| Crystal | System | Method | Remark | Result |
|---|---|---|---|---|
| H-passivated Si(001)-(2×1) with rebonded SB step edges | reaction GeH4(g) + H* → GeH3* + H2(g) (exchange with a surface group; the molecule's Ge atom gives one of its own H atoms to the leaving group, and takes the surface's) at a surface Si atom that is rebonded to a step, surface cell area 4.73 nm² | transition-state theory on HSE06-D3(BJ)//r2SCAN+rVV10 | not checked against measurements | log₁₀ of the rate of crossing the barrier from the gas, per free site, in s⁻¹, at p = 1 Torr and T = 400 °C -8.4; log₁₀ of the rate of crossing the barrier from the gas, per free site, in s⁻¹, at p = 1 Torr and T = 600 °C -5.3; log₁₀ of the rate of crossing the barrier from the gas, per free site, in s⁻¹, at p = 1 Torr and T = 800 °C -3.2; log₁₀ of the rate of crossing the barrier from the gas, per free site, in s⁻¹, at p = 1 Torr and T = 1000 °C -1.8; log10 of the rate constant in s⁻¹ from the adsorbed state at 400 °C -1.6; log10 of the rate constant in s⁻¹ from the adsorbed state at 600 °C 1.9 |
| crystalline SiO₂ in the α-cristobalite form, (101) face, with 4.9 Cl atoms/nm² | etch step (*O)3SiCl + H2O(g) → (*O)3Si(OH) + HCl(g) (H2O replacing Cl), surface unit cell of 1.63 nm² | transition-state theory on HSE06-D3(BJ)//r2SCAN+rVV10 | r2SCAN+rVV10 missed its lab check on barriers; a higher saddle may lie on the way | log10 of the rate per vacant site in s⁻¹ for barrier crossing from the gas phase, 1 Torr and 25 °C -8.9; log10 of the rate per vacant site in s⁻¹ for barrier crossing from the gas phase, 1 Torr and 250 °C -4.2; log10 of the rate per vacant site in s⁻¹ for barrier crossing from the gas phase, 1 Torr and 600 °C -1.6; log10 of the rate constant (s⁻¹) from the adsorbed state at 25 °C -2.0; log10 of the rate constant (s⁻¹) from the adsorbed state at 250 °C 3.7 |